[r2SCAN+rVV10] La2Ir4AlSn3 in P-4m2, neutral Al-on-Sn antisite (4-fold site), 30-atom cell: DOS near EF (about ±0.4 eV) = 0.559 states/eV per atom
[HISS] Zr5Si3N in P-31m, point defect V_N×, 54 atoms/cell: DOS near EF (about ±0.4 eV) = 0.341 states/eV per atom
[LDA] Sc10Sn3Sb3 in P-62m, point defect V_Sb×, 32 atoms/cell: DOS near EF (about ±0.4 eV) = 0.987 states/eV per atom
[AM05] Sc2HfTaC4 in P2/m: DOS near EF (about ±0.4 eV) = 0.322 states/eV per atom
[r2SCAN+SOC] TaMo3S7Te in P3m1: DOS near EF (about ±0.4 eV) = 0.214 states/eV per atom
[PBEsol] Fe3Te8 in R-3, vanadium on the Fe site, 1/9 substitution: DOS near EF (about ±0.4 eV) = 0.732 states/eV per atom, spin polarisation near the Fermi level = -19.85 %, net spin magnetic moment per cell = 5.959 Bohr magnetons, highest spin moment of any atom = 1.711 Bohr magnetons
[HSE12] WMnPd14 in P4/mmm, point defect W_Pd× (site 3 of 5), 32 atoms/cell: DOS near EF (about ±0.4 eV) = 0.414 states/eV per atom, spin polarisation near the Fermi level = -7.27 %, net spin magnetic moment per cell = 8.169 Bohr magnetons, highest spin moment of any atom = 4.525 Bohr magnetons
[PBEsol] Hf2Nb2CN3 in P2/m, point defect B_i×, 32 atoms/cell: DOS near EF (about ±0.4 eV) = 0.315 states/eV per atom
[HSE06] LaPd2Al4Si in P4/nmm, point defect V_Si×, 32 atoms/cell: DOS near EF (about ±0.4 eV) = 0.308 states/eV per atom
[r2SCAN] Sc4Ag2InAl in R-3m: DOS near EF (about ±0.4 eV) = 0.724 states/eV per atom
[PBEsol] Sr2CaAu in Cmcm, point defect Y_Ca, 1/6 substitution: DOS near EF (about ±0.4 eV) = 1.052 states/eV per atom
[TM] La2Rh4GaAs3 in C222, point defect Pt_Rh (site 2 of 3), 1/12 substitution: DOS near EF (about ±0.4 eV) = 0.663 states/eV per atom